[r²SCAN+rVV10] C30H20Co2N6O8 (P-1): stiffness coefficient c45 = -3.2 GPa, stiffness coefficient c46 = -3.0 GPa, stiffness coefficient c56 = 3.9 GPa
[r2SCAN] TiTaMo (#156): interband contribution to ε_2 at 3 eV = 22, interband contribution to ε_2 at 5 eV = 17
[r²SCAN+rVV10] C12H10Ho2O16 (#2): distance between the nearest hydrogen and oxygen atoms = 0.97 angstrom, distance between the nearest hydrogen and carbon atoms = 1.09 angstrom, distance between the nearest carbon and oxygen atoms = 1.24 angstrom, minimum C–C interatomic distance = 1.39 angstrom, distance between the nearest holmium and oxygen atoms = 2.27 angstrom
[r²SCAN + spin-orbit coupling] NaMg3Al6Si6O18(BO3)3(OH)4 (#160): valence-band spin splitting = 0.00 meV, spin splitting of the conduction band = 0.00 meV
[r2SCAN] Pd6PtCu5 (#10): interband contribution to ε_2 at 3 eV = 10, interband contribution to ε_2 at 5 eV = 5.9
[r2SCAN] LaSn3 (#194): minimum Sn–Sn interatomic distance = 3.10 angstrom, distance between the nearest lanthanum and tin atoms = 3.41 angstrom
[r²SCAN+rVV10] KNaNpBr6 (#163): conduction-band effective mass parallel to the ab plane = 41 mₑ, electron m* (∥ c) = 29 mₑ
[r²SCAN+rVV10] C8H5F6NO4S2 (#43): atomic volume = 11.6 Å³ per atom
[r²SCAN+rVV10 shifted to the HSE06 gap] H2O (#20): RI at 589 nm (along a) = 1.39, n (E ∥ b, λ = 589 nm) = 1.42, c-axis refractive index at 589 nm = 1.43 [lab value: H2O (ice I, P63/mmc): refractive index = 1.309 (at 589 nm, in the basal plane, 270 K); H2O (ice, P63/mmc): refractive index = 1.313 (at 589.3 nm, along c, 273 K)]
[r²SCAN+U+rVV10] LiIn2VCl5 (#36): Li-site V_zz = 0.089 ×10²¹ V/m², (V_xx − V_yy)/V_zz at the Li site = 0.76, Li quadrupolar coupling constant C_Q (absolute value) = 0.086 MHz, highest Li NQR frequency = 0.047 MHz, V-site V_zz = 0.70 ×10²¹ V/m², (V_xx − V_yy)/V_zz at the V site = 0.10
[r²SCAN + spin-orbit coupling] Cd3(C4O4)2(OH)2 (#12): valence-band spin splitting = 0.00 meV, VB spin-splitting coefficient α = 0.00 eV Å, spin splitting of the conduction band = 0.00 meV, conduction-band spin-splitting coefficient α = 0.00 eV Å
[r²SCAN+U] Ce2Br5 (#11): electron effective mass m_n* (density of states) = 15 mₑ, N_C (300 K) = 1.4e+21 per cm³, energy of the next same-spin conduction band above the lowest conduction band = 0.00 eV, opposite-spin CB edge relative to the overall CB minimum = 0.35 eV, m_h = 4.7 mₑ, effective hole mass for density of states calculations = 2.7 mₑ
[r2SCAN] IrPt (#129): interband contribution to ε_2 at 3 eV = 14, interband contribution to ε_2 at 5 eV = 5.3
[r2SCAN] BaMg3Zn2 (#191): optical reflectivity R at 450 nm = 70 %, optical reflectivity R at 550 nm = 68 %, optical reflectivity R at 633 nm = 72 %, optical reflectivity R at 650 nm = 73 %
[r²SCAN+U] EuIn2As2 (P63/mmc): site-averaged Eu spin moment (incl. induced contributions) = 6.98 μ_B
[r2SCAN] La3NiPd3 (Imm2): DOS at E_F = 0.69 per eV per atom